DFT (r2SCAN) predicts that ZrCuGa2 [P4/mmm, No. 123] (pressure: 1.5 GPa) has a lattice parameter along the a axis of 4.010 angstrom, a cell parameter along the c axis of 3.931 angstrom, a density of 7.730 g/cm³, a mean nearest-neighbor separation of 2.808 angstrom and a ⟨d⟩ from the Cu site to its 12 NNs of 2.817 angstrom.

DFT (r2SCAN) gives LaHfGe [Fmmm, No. 69] a lattice parameter along the a axis of 6.067 angstrom, a length of lattice vector b of 6.064 angstrom, a cell parameter along the c axis of 16.43 angstrom, a density of 8.569 g/cm³, a mean nearest-neighbor separation of 2.980 angstrom and a mean Hf–neighbor distance (8 nearest neighbors) of 2.952 angstrom.

HSE06+D3 gives PH2F3 [Cmcm, No. 63] (remark: doubtful: two programs disagree under rVV10) a lattice parameter along the a axis of 5.767 angstrom and a length of lattice vector b of 7.894 angstrom.

DFT (r2SCAN) gives SrPdSiGe2 [Fmm2, No. 42] a lattice parameter along the a axis of 6.284 angstrom, a length of lattice vector b of 6.308 angstrom, a cell parameter along the c axis of 10.04 angstrom, a density of 6.132 g/cm³, a mean nearest-neighbor separation of 2.641 angstrom and a mean Sr–neighbor distance (18 nearest neighbors) of 3.414 angstrom.

hybrid DFT (HSE06) predicts that barium monoferrite (BaFe2S4) has a lattice parameter along the a axis of 7.809 angstrom, a cell parameter along the c axis of 5.543 angstrom, a density of 3.706 g/cm³ and a mean nearest-neighbor separation of 2.394 angstrom. As measured, it has a = 7.678, c = 5.292 Å (β).

DFT (r2SCAN) gives Ga7As4Sb3 [R3m, No. 160] (pressure: 8 GPa) a lattice parameter along the a axis of 4.012 angstrom, a cell parameter along the c axis of 68.95 angstrom, a density of 5.978 g/cm³, a mean nearest-neighbor separation of 2.417 angstrom, a d_min(As–first shell) of 2.374 angstrom and a longest As–neighbour distance in the first coordination sphere of 2.429 angstrom.

DFT (r2SCAN) predicts that scheelite-type strontium molybdate(VI) [I41/a, No. 88] (-0.75% isotropic strain within the (001) plane) has a lattice parameter along the a axis of 5.371 angstrom, a cell parameter along the c axis of 12.06 angstrom, a density of 4.726 g/cm³, a mean nearest-neighbor separation of 1.908 angstrom, a d_min(Sr–first shell) of 2.585 angstrom and a longest Sr–neighbour distance in the first coordination sphere of 2.592 angstrom. As measured, unstrained SrMoO4 (scheelite, I41/a) has a density of 4.662 g/cm³. As measured, unstrained SrMoO4 (tetragonal, I41/a) has a = 5.394, c = 12.02 Å.

DFT (r2SCAN) gives ThSiSe [I4/mmm, No. 139] a lattice parameter along the a axis of 4.002 angstrom, a cell parameter along the c axis of 17.74 angstrom, a density of 7.926 g/cm³, a mean nearest-neighbor separation of 2.952 angstrom and a mean Si–neighbor distance (8 nearest neighbors) of 2.944 angstrom. Experimentally, ThSiSe (tetragonal, P4/nmm) has a density of 7.99 g/cm³ (X-ray density).

DFT (r2SCAN) gives GaAlB3N5 [R3m] (at 5 GPa) a lattice parameter along the a axis of 2.791 angstrom, a cell parameter along the c axis of 34.39 angstrom, a density of 4.277 g/cm³, a mean nearest-neighbor separation of 1.616 angstrom, a d_min(N–first shell) of 1.497 angstrom and a longest N–neighbour distance in the first coordination sphere of 1.888 angstrom.

DFT (r2SCAN) predicts that ordered Sc0.5Al0.5N [R3m, No. 160] has a lattice parameter along the a axis of 3.259 angstrom, a cell parameter along the c axis of 16.25 angstrom, a density of 3.331 g/cm³, a mean nearest-neighbor separation of 1.948 angstrom, a d_min(N–first shell) of 1.887 angstrom and a longest N–neighbour distance in the first coordination sphere of 2.143 angstrom.

DFT (r2SCAN) predicts that SnGeSi4 [P3m1] (at 4 GPa) has a lattice parameter along the a axis of 3.940 angstrom, a cell parameter along the c axis of 9.706 angstrom, a density of 3.865 g/cm³, a mean nearest-neighbor separation of 2.376 angstrom, a d_min(Ge–first shell) of 2.378 angstrom and a longest Ge–neighbour distance in the first coordination sphere of 2.399 angstrom.

DFT (r2SCAN) predicts that MnAu5 [P-62m, No. 189] (pressure: 3 GPa) has a lattice parameter along the a axis of 4.967 angstrom, a cell parameter along the c axis of 4.744 angstrom, a density of 17.03 g/cm³, a mean nearest-neighbor separation of 2.840 angstrom, a d_min(Mn–first shell) of 2.868 angstrom and a longest Mn–neighbour distance in the first coordination sphere of 2.874 angstrom.